Computed values

The Ga_Si–Sn_Si center in elemental silicon (Si) (charge 0, spin 1/2, about C3v symmetry, nucleus: Si with 4 Si at 2.35 to 2.36 Å, 7.74 Å from the atom with the most spin, mean of 3 alike) was studied in r2SCAN on HSE06 geometries (remark: probably depends on the cell's size), where its atomic spin population (Voronoi partitioning) equals 0.011 electrons. Within DFT-HSE06, B on Si's site next to a vacancy of C in 4H-SiC (space group P63mc) (4H polytype, charge 0, spin 1/2, on the hexagonal site of C and the quasi-cubic site of Si, about Cs symmetry, nucleus: Si with 3 C at 1.88 to 1.93 Å, 3.11 Å from the atom with the most spin, mean of 2 alike) is found to have an atomic spin population (Voronoi partitioning) of 0.094 electrons, a Ns↑ − Ns↓ in the atom's PAW sphere of 0.006 electrons, a net p-electron spin within the atom's projector augmented-wave sphere of 0.021 electrons and an integrated d spin density inside the atomic PAW sphere of 0.009 electrons. Within PBEsol on HSE06 geometries, the Fe_i defect in baddeleyite-type hafnium(IV) oxide (charge +2, spin 2, about Ci symmetry, nucleus: Hf with 7 O at 2.04 to 2.24 Å and 1 Fe at 2.54 Å, 2.54 Å from the atom with the most spin, mean of 2 alike) is found to have an atomic spin population (Voronoi partitioning) of -0.025 electrons. The Sn_Si defect in quartz (silicon(IV) oxide) (space group P3_221) (charge -1, spin 1/2, about C1 symmetry, nucleus: Sn with 4 O at 1.98 to 2.07 Å, part of the defect and with the most spin) was studied in DD-PBE0 on HSE06 geometries (remark: a lower, rearranged state exists), where its atomic spin population (Voronoi partitioning) equals 0.461 electrons. C on Si's site in β-Si3N4 (space group P63/m) (charge -3, spin 1/2, about C1 symmetry, nucleus: Si with 4 N at 1.71 to 1.74 Å, 2.53 Å from the atom with the most spin) was studied in PBEsol on HSE06 geometries (remark: this charge is never the stable one), where its atomic spin population (Voronoi partitioning) equals 0.024 electrons.